Computed values

DFT-PBEsol run on ZrCuAl2 in P4/nmm finished: compression modulus = 109 GPa